Simulation summary

Rh3AgCu2Al2 (Pmmm) was studied in MACE-MPA-0 (machine-learned potential) (remark: without LO-TO splitting), where its highest Γ-point phonon frequency equals 313 1/cm.
Pt6Zn3Al2Ga (Cmmm, #65) was studied in PET-OMat-S (machine-learned potential) (remark: without LO-TO splitting), where its highest Γ-point phonon frequency equals 311 1/cm.
Within HSE06, Ti3NiTe6 (R-3, #148) (remark: without LO-TO splitting) is found to have a highest Γ-point phonon frequency of 278 1/cm.
RbK2Cu3As2 (R-3m, #166) was studied in PBEsol (remark: without LO-TO splitting), where its highest Γ-point phonon frequency equals 294 1/cm.
Within MACE-MPA-0 (machine-learned potential), La2PdZnAs2O2 (P-4m2, #115) (remark: without LO-TO splitting) is found to have a highest Γ-point phonon frequency of 398 1/cm.
MgZnLa2Ge2 (Immm, #71) was studied in HSE06 (remark: without LO-TO splitting), where its highest Γ-point phonon frequency equals 250 1/cm.
C4H5N3Se (P-1) was studied in PET-OMat-S+D3(BJ) (machine-learned potential) (remark: without LO-TO splitting), where its highest Γ-point phonon frequency equals 3117 1/cm.
Within PET-OMat-S (machine-learned potential), BaPtSn (P213, #198) (remark: without LO-TO splitting) is found to have a highest Γ-point phonon frequency of 186 1/cm.
Zn3Hg2S4Se (I-4m2, #119) was studied in Stillinger-Weber (force field) (remark: without LO-TO splitting), where its highest Γ-point phonon frequency equals 451 1/cm.
CaTl2MoWO8 (R3m, #160) was studied in PET-OMAD-S (machine-learned potential) (remark: without LO-TO splitting), where its highest Γ-point phonon frequency equals 948 1/cm.
Ni7Zn (Fm-3m, #225) was studied in MACE-MPA-0 (machine-learned potential) (remark: without LO-TO splitting), where its highest Γ-point phonon frequency equals 283 1/cm.
Within MACE-MPA-0 (machine-learned potential), Ca2Ag2Bi2Se3S3 (Pm, #6) (remark: without LO-TO splitting) is found to have a highest Γ-point phonon frequency of 283 1/cm.
Au7Si2 (P-3m1) was studied in PET-OMat-S (machine-learned potential) (remark: without LO-TO splitting), where its highest Γ-point phonon frequency equals 218 1/cm.
Within PBEsol, ScAgMo2O8 (P-3m1, #164) (remark: without LO-TO splitting) is found to have a highest Γ-point phonon frequency of 961 1/cm.
T1-phase NaNbO3 (Cmcm) was studied in PBEsol (remark: without LO-TO splitting), where its highest Γ-point phonon frequency equals 902 1/cm.
TiSSe (I212121, #24) (uniaxial [010] strain of +2%, laterally clamped) was studied in PBEsol (remark: without LO-TO splitting), where its highest Γ-point phonon frequency equals 419 1/cm.
Within PET-OMat-S (machine-learned potential), CoNiCu9Al (P3m1, #156) (remark: without LO-TO splitting) is found to have a highest Γ-point phonon frequency of 301 1/cm.
Sn3Ge3Si2 (R3m, #160) was studied in PET-OMat-S (machine-learned potential) (remark: without LO-TO splitting), where its highest Γ-point phonon frequency equals 330 1/cm.
Within rVV10, C2H6N10S2 (P-1) (remark: without LO-TO splitting) is found to have a highest Γ-point phonon frequency of 2910 1/cm.
Within MACE-MPA-0 (machine-learned potential), KMg4PAs2 (P4/mmm, #123) (remark: without LO-TO splitting) is found to have a highest Γ-point phonon frequency of 286 1/cm.
Sc2S2Te (Immm, #71) was studied in PET-OMat-S (machine-learned potential) (remark: without LO-TO splitting), where its highest Γ-point phonon frequency equals 312 1/cm.
Within PBEsol, Au3Mg4 (I4/mmm, #139) (remark: without LO-TO splitting) is found to have a highest Γ-point phonon frequency of 317 1/cm.
Within PBEsol, Rb2LiInH6 (Fm-3m, #225) (remark: without LO-TO splitting) is found to have a highest Γ-point phonon frequency of 1319 1/cm.
C4H6Cl10Si4 (P-1, #2) (external pressure of 2 GPa) was studied in PET-OMAD-S+D3(BJ) (machine-learned potential) (remark: without LO-TO splitting), where its highest Γ-point phonon frequency equals 3004 1/cm.
Within MACE-MPA-0 (machine-learned potential), RuCu2Al4 (Cmmm) (remark: without LO-TO splitting) is found to have a highest Γ-point phonon frequency of 355 1/cm.
C52H62Si2 (P-1, #2) was studied in MACE-MPA-0+D3(BJ) (machine-learned potential) (remark: without LO-TO splitting), where its highest Γ-point phonon frequency equals 3082 1/cm.
Cs2ZnSi (Cmcm, #63) was studied in PET-MAD-S 1.6 (machine-learned potential) (remark: without LO-TO splitting), where its highest Γ-point phonon frequency equals 351 1/cm.
Within PBEsol, Ru6AgCu (C2/m) (remark: without LO-TO splitting) is found to have a highest Γ-point phonon frequency of 233 1/cm.
Within HSE06+D3(BJ), C20H20S2 (P-1) (remark: without LO-TO splitting) is found to have a highest Γ-point phonon frequency of 3209 1/cm.
Within LDA, ZrSnSe2Te2 (P2/m, #10) (remark: without LO-TO splitting) is found to have a highest Γ-point phonon frequency of 228 1/cm.
Within r2SCAN+D3(BJ), C5H5Br2N (Pca21, #29) (remark: without LO-TO splitting) is found to have a highest Γ-point phonon frequency of 3223 1/cm.
Within PET-OMAD-S (machine-learned potential), AuAlS2 (I-42d, #122) (remark: without LO-TO splitting) is found to have a highest Γ-point phonon frequency of 434 1/cm.